Simulation summary

| Compound | Space group | Method | Film extinction coefficient at 248 nm | Re(ñ) of the film at 248 nm |
|---|---|---|---|---|
| hcp Sc | P63/mmc | r2SCAN, with independent particles | 1.69 | 0.79 |
| Ti₃Ga₂N | P4₁32, no. 213 | r2SCAN, with independent particles | 2.51 | 2.44 |
| Fe₇Al₃ | C2/m, no. 12 | r2SCAN, with independent particles | 1.91 | 1.74 |
| Ba₆Cd₂Zn | Fmmm, no. 69 | r2SCAN, with independent particles | 1.48 | 0.81 |
| LaHg₂Bi | P4/mmm, no. 123 | r2SCAN, with independent particles | 2.13 | 1.35 |
| Na₂CuFeO₄ | P2/m, no. 10 | r2SCAN+U with the gap of HSE06, with independent particles | 0.69 | 1.84 |
| SrZnBi2 | I4/mmm | r2SCAN, with independent particles | 2.77 | 1.45 |
| La₄ZrN₅ | C2/m, no. 12 | r2SCAN, with independent particles | 1.27 | 2.83 |
| Ag6BiF12 | R-3 | r2SCAN, with independent particles | 0.31 | 1.67 |
| CuMg₂IrO₆ | P2₁/c, no. 14 | r2SCAN, with independent particles | 0.60 | 2.03 |
| TiCoGa | P-62m, no. 189 | r2SCAN, with independent particles | 2.34 | 1.78 |
| Sr₃Ir₂Sn₂ | Pbcm, no. 57 | r2SCAN+rVV10, with independent particles | 1.58 | 1.62 |
| Ti₃InO | Pm-3m, no. 221 | r2SCAN, with independent particles | 2.04 | 2.04 |
| yttrium francisite (YCu₃O₂(SeO₃)₂Cl) | - | r2SCAN+U with the gap of HSE06, with independent particles | 0.35 | 2.22 |
| Y3Al2Sn2 | Immm | r2SCAN+rVV10, with independent particles | 2.55 | 1.83 |
| TiNb₂C₃ | C2/m, no. 12 | r2SCAN+rVV10, with independent particles | 2.34 | 2.45 |
| Ba2HfIrO6 | Fm-3m | r2SCAN, with independent particles | 0.69 | 2.82 |
| CaMn₃Al₉ | C2/m, no. 12 | r2SCAN, with independent particles | 2.91 | 1.56 |
| FeIn₃Ti₂O₁₀ | P2₁, no. 4 | r2SCAN+U with the gap of HSE06, with independent particles | 0.91 | 2.93 |
| K₂Li₂Te₅ | Cmcm, no. 63 | r2SCAN+rVV10 with the gap of HSE06, with independent particles | 0.95 | 2.53 |
| Sc₇Cl₁₂ | R3, no. 146 | r2SCAN with the gap of HSE06, with independent particles | 0.28 | 1.72 |
| TiWRe | P4mm, no. 99 | r2SCAN, with independent particles | 3.73 | 2.56 |
| α-VO(SO₄) | P4/n, no. 85 | r2SCAN+U with the gap of HSE06, with independent particles | 0.01 | 2.08 |
| W₂MnB₂ | P4/mbm, no. 127 | r2SCAN, with independent particles | 2.45 | 2.52 |